We ran r2SCAN+rVV10 with HSE06 band edges on I4/mcm AgAuF4(100) deposited on P63mc ZnO(11-20) and found that its valence band lineup (AgAuF4 measured from ZnO) is -0.596 eV and its conduction band lineup (AgAuF4 measured from ZnO) is -0.816 eV.
When the Fm-3m RbCl(110)/F-43m InP(110) interface is calculated with r2SCAN+rVV10, the W_sep is 0.305 J/m^2, the shortest interatomic distance across the interface is 2.57 Å and the potential step due to the interface dipole is -1.55 eV.
We ran r2SCAN+rVV10 on the C2/m NbTe2(20-1)/R-3m Bi2Te3(0001) interface and found that its shortest interatomic distance across the interface is 3.61 Å and its potential step due to the interface dipole is 0.194 eV.
We ran r2SCAN+rVV10 with HSE06 band edges on Fm-3m KCl(100) on C2/c SrGa4O7(001) and found that its valence band lineup (KCl measured from SrGa4O7) is -1.19 eV and its conduction band lineup (KCl measured from SrGa4O7) is 1.03 eV.
When the P4/nmm SrTiN2(001)/R-3 CaSnF6(11-20) interface is calculated with r2SCAN+rVV10, the W_sep is 1.07 J/m^2, the shortest interatomic distance across the interface is 2.01 Å and the potential step due to the interface dipole is -2.05 eV.
We ran r2SCAN+rVV10 on the Fm-3m ZrN(100)/R-3c AlF3(10-14) interface (remark: this method failed a lab check: work of separation) and found that its W_sep is 1.03 J/m^2.
When a Pm-3m ZrIr3(100) contact to Pnma BaCO3(101) is calculated with r2SCAN+rVV10 with HSE06 band edges (remark: this method failed a lab check: a barrier's change between two metals on one substrate), the Schottky barrier height for electrons is 2.72 eV and the Schottky barrier height for holes is 3.55 eV.
When the P-3m1 Sc2C(0001)/P3121 Te(10-10) interface is calculated with r2SCAN+rVV10 (remark: this method failed a lab check: work of separation), the W_sep is 2.86 J/m^2.
When the P3121 GeO2(10-10)/Fm-3m ZrO2(110) interface is calculated with r2SCAN+rVV10, the W_sep is 2.14 J/m^2, the shortest interatomic distance across the interface is 1.72 Å and the potential step due to the interface dipole is 2.17 eV.
We ran r2SCAN with HSE06 band edges on CdZnTe2(001) covered by TiGe2 (remark: this method failed a lab check: a barrier's change between two contacts on one III–V crystal; this method failed a lab check: a barrier's change between two nitrides or other such compounds on Si or Ge) and found that its Schottky barrier height for electrons is 0.522 eV and its Schottky barrier height for holes is 0.955 eV.
When a Fm-3m NbN(100) contact to Imm2 SrSi6N8(100) is calculated with r2SCAN+rVV10 with HSE06 band edges (remark: this method failed a lab check: a barrier's change between two metals on one substrate), the Schottky barrier height for electrons is 2.31 eV and the Schottky barrier height for holes is 2.13 eV.
When CuPd(110)/ε-TaN-type TaN(10−11) is calculated with r2SCAN+rVV10, the W_sep is 3.31 J/m^2, the min(W_sep, 2γ_metal) is 3.31 J/m^2, the angle of contact is 46.0 deg and the interlayer distance at the interface is 1.69 Å.
When P-421m BaS3(001) deposited on C2/c SrSiO3(10-1) is calculated with r2SCAN+rVV10 with HSE06 band edges, the valence band lineup (BaS3 measured from SrSiO3) is 3.08 eV and the conduction band lineup (BaS3 measured from SrSiO3) is -0.927 eV.
When bilayer PbSb2S4 is calculated with r2SCAN+rVV10, the normal stiffness is 37.2 GPa/nm, the interlayer shear force constant per unit area is 14.5 GPa/nm and the interlayer gap between outermost atomic planes is 2.80 Å.
We ran r2SCAN+rVV10 on the Cmcm NiB(010)/Cm AlGa3N4(010) [wurtzite (11-20)] interface (remark: this method failed a lab check: work of separation) and found that its W_sep is 1.60 J/m^2.
When the Fm-3m CoSi2(111)/R-3m Bi2Te3(0001) interface is calculated with r2SCAN+rVV10, the shortest interatomic distance across the interface is 2.67 Å and the potential step due to the interface dipole is 0.732 eV.
When a BiOCl/WSSe heterobilayer is calculated with r2SCAN+rVV10, the adhesion energy is 14.1 meV/Å^2, the van der Waals gap is 3.44 Å and the interface dipole barrier is -0.0351 eV.
When the I4mm BaSrTi2O6(100) [perovskite (110)]/Fm-3m CaF2(110) interface is calculated with r2SCAN+rVV10, the W_sep is 1.17 J/m^2, the shortest interatomic distance across the interface is 2.08 Å and the potential step due to the interface dipole is 2.08 eV.
When the Cmcm ZrSi2(010)/Fd-3m LaPt2(100) interface is calculated with r2SCAN+rVV10, the W_sep is 3.33 J/m^2, the shortest interatomic distance across the interface is 2.38 Å and the ΔΦ (ZrSi2 relative to LaPt2) is 1.44 eV.
We ran r2SCAN+rVV10 with HSE06 band edges on P63/mmc CuAlO2(10-10) deposited on Pm-3m SrTiO3(100) and found that its valence band lineup (CuAlO2 measured from SrTiO3) is 1.42 eV and its conduction band lineup (CuAlO2 measured from SrTiO3) is 1.59 eV.
When GaSb/In0.0625Al0.4375Ga0.5As0.5Sb0.5 on GaSb(001) is calculated with HSE06 with spin–orbit coupling, the conduction band lineup (In0.0625Al0.4375Ga0.5As0.5Sb0.5 measured from GaSb) is 0.0223 eV, the valence band lineup (GaSb measured from In0.0625Al0.4375Ga0.5As0.5Sb0.5) is 0.341 eV, the theoretical Eg(GaSb) is 0.589 eV and the theoretical Eg(In0.0625Al0.4375Ga0.5As0.5Sb0.5) is 0.952 eV.
When F-43m InSb(111)A on R-3c RhF3(0001) is calculated with r2SCAN+rVV10 with HSE06 band edges, the valence band lineup (InSb measured from RhF3) is 1.62 eV and the conduction band lineup (InSb measured from RhF3) is -1.50 eV.
When I41/amd Sn(110) on Pmc21 AlInN2(010) [wurtzite (10-10)], fit 2 is calculated with r2SCAN+rVV10 (remark: this method failed a lab check: work of separation), the W_sep is 1.72 J/m^2.
When the Al0.625Ga0.375As–In0.1875Al0.8125As0.25P0.75 heterointerface, pseudomorphic on AlAs(110) is calculated with HSE06 with spin–orbit coupling, the conduction band lineup (In0.1875Al0.8125As0.25P0.75 measured from Al0.625Ga0.375As) is -0.301 eV, the valence band lineup (Al0.625Ga0.375As measured from In0.1875Al0.8125As0.25P0.75) is 0.395 eV, the theoretical Eg(Al0.625Ga0.375As) is 1.97 eV and the theoretical Eg(In0.1875Al0.8125As0.25P0.75) is 2.06 eV.
We ran r2SCAN+rVV10 on a SnSe2/BiITe heterobilayer and found that its adhesion energy is 12.2 meV/Å^2, its van der Waals gap is 3.58 Å and its interface dipole barrier is 0.0866 eV.
When Fm-3m CaO(100) on P212121 BaSiO3(001) is calculated with r2SCAN+rVV10 with HSE06 band edges, the valence band lineup (CaO measured from BaSiO3) is 1.93 eV and the conduction band lineup (CaO measured from BaSiO3) is 0.787 eV.
When P3121 AlPO4(0001) on R-3 CaPtF6(01-12) is calculated with r2SCAN+rVV10 with HSE06 band edges, the valence band lineup (AlPO4 measured from CaPtF6) is -0.142 eV and the conduction band lineup (AlPO4 measured from CaPtF6) is 3.05 eV.
When I4/mmm ZrAl3(001) on P-4m2 HgCdTe2(001) [zincblende (100)] is calculated with r2SCAN+rVV10 with HSE06 band edges (remark: this method failed a lab check: a barrier's change between two metals on one substrate), the Schottky barrier height for electrons is -0.318 eV and the Schottky barrier height for holes is 0.751 eV.
We ran r2SCAN+rVV10 on the Im-3m Nb(110)/P-3m1 CaMg2As2(10-11) interface and found that its shortest interatomic distance across the interface is 2.72 Å and its potential step due to the interface dipole is 2.27 eV.
We ran r2SCAN with HSE06 band edges on In2AsP(110) covered by Cr (remark: this method failed a lab check: a barrier's change between two contacts on one III–V crystal; this method failed a lab check: a barrier's change between two nitrides or other such compounds on Si or Ge) and found that its Schottky barrier height for electrons is -0.153 eV and its Schottky barrier height for holes is 0.904 eV.
We ran r2SCAN+rVV10 on the I-42d CdSnAs2(110)/P63/mmc WSe2(0001) interface and found that its W_sep is 0.256 J/m^2, its shortest interatomic distance across the interface is 3.34 Å and its potential step due to the interface dipole is 0.0571 eV.
We ran r2SCAN+rVV10 on the P-4m2 InGaSb2(112) [zincblende (110)]/I4/mmm Th2N2Te(103) interface and found that its W_sep is 0.782 J/m^2, its shortest interatomic distance across the interface is 1.99 Å and its potential step due to the interface dipole is 1.16 eV.